Calculated properties

Task: estimate the r2SCAN+rVV10 result for the reaction Ta-N + H2S → Ta-SH + H-N of one molecule with one Ta-N bond in Ta3N5 in the amorphous state (product side, one reacting bond of 2.06 Å picked for a low-energy TS, attacked Ta centre bearing 6 N, departing N bearing 3 Ta at 100° and 144° to the reacting bond) (remark: a learned potential made the glass; other bonds change too; the molecule falls apart with no barrier; the search may have missed a lower form).
Answer: attacked-Ta Bader charge 2.57 e, QTAIM charge of the leaving N atom -1.53 e, Bader charge of the molecule-derived S -0.53 e and Bader charge of the transferred hydrogen 0.41 e